Computed values

crystal  system  functional  remark  ground-state Al partial charge from intrinsic atomic orbitals [e]
Si₃N₄/Al₀.₂₅Ga₀.₇₅N (polar faces)  Al atom (bonded to 1 H at 1.75 Å and 4 N at 1.93 to 2.00 Å; bonded to the added H; 3.2 Å into the Al0.25Ga0.75N from the interface at the metal face (0001) of Al0.25Ga0.75N) at interstitial H (charge -1; 2.6 Å into the Al0.25Ga0.75N from the interface at the metal face (0001) of Al0.25Ga0.75N) in a stack  hybrid DFT (HSE06)  one small model of the interface  1.03
Al₂O₃/cation-terminated In₀.₅Ga₀.₅As(001)  Al atom (bonded to 5 O at 1.83 to 1.95 Å and 1 F at 2.10 Å; bonded to the added F; 2.3 Å into the amorphous Al2O3 from the interface) at a Ga dangling bond (backed by two As and one O) with added F (charge 0; at the interface) in a stack  hybrid DFT (HSE06)  one small model of the interface; the alloy is an ordered stand-in  1.31
amorphous InGaZnO₄ capped with amorphous Al₂O₃  Al atom (bonded to 3 O at 1.78 to 1.79 Å and 2 F at 1.88 to 1.92 Å; bonded to the added F; 3.6 Å into the amorphous Al2O3 from the interface) at an O vacancy with added 2 F (charge 0; 2.3 Å into the amorphous Al2O3 from the interface) in a stack  hybrid DFT (HSE06)  one small model of the interface  1.38
HfO₂ with an interfacial layer of SiO₂ on Si₀.₇₅Ge₀.₂₅(001) strained to match silicon  added Al atom (bonded to 1 O at 1.69 Å and 2 Ge at 2.36 to 2.38 Å; 0.7 Å into the Si0.75Ge0.25 from the Si0.75Ge0.25/SiO2 interface at the channel's lower face) at a Si dangling bond (backed by two Ge and one O) with Al in place of the Si (charge 0; 0.7 Å into the Si0.75Ge0.25 from the Si0.75Ge0.25/SiO2 interface at the channel's lower face) in a stack  hybrid DFT (HSE06)  one small model of the interface; the alloy is an ordered stand-in  0.77
SiO₂/Al₀.₂₅Ga₀.₇₅N (polar faces)  Al atom (bonded to 4 N at 1.89 to 1.92 Å; 5.6 Å from the defect's centre; 3.9 Å into the Al0.25Ga0.75N from the interface at the N face (000-1) of Al0.25Ga0.75N) at interstitial H (charge +1; 5.1 Å into the Al0.25Ga0.75N from the interface at the N face (000-1) of Al0.25Ga0.75N) in a stack  hybrid DFT (HSE06)  one small model of the interface  1.08
amorphous SiO₂ capped with amorphous Al₂O₃  Al atom (bonded to 3 O at 1.78 to 1.86 Å and 1 Al at 2.67 Å; 1.6 Å from the defect's centre; 4.0 Å into the amorphous Al2O3 from the interface) at an O vacancy (charge -2; 5.2 Å into the amorphous Al2O3 from the interface) in a stack  hybrid DFT (HSE06)  one small model of the interface  0.86
amorphous InGa₃Zn₂O₈ capped with amorphous Al₂O₃  Al atom (bonded to 5 O at 1.81 to 2.11 Å; 2.0 Å from the defect's centre; 2.5 Å into the amorphous Al2O3 from the interface) at an O vacancy (charge 0; 1.9 Å into the amorphous Al2O3 from the interface) in a stack  hybrid DFT (HSE06)  one small model of the interface  1.21
amorphous Al2O3 on amorphous InGaZn4O7  Al atom (bonded to 5 O at 1.80 to 1.92 Å; 2.3 Å from the defect's centre; 2.1 Å into the amorphous Al2O3 from the interface) at an O vacancy with added F (charge +1; 2.1 Å into the amorphous Al2O3 from the interface) in a stack  hybrid DFT (HSE06)  one small model of the interface  1.23